We ran QSGW with the vertex on MgZnSeS [P3m1, no. 156] and found that its Eg (QSGW with vertex corrections) is 3.76 eV and its vertex-corrected QSGW direct band gap is 3.76 eV.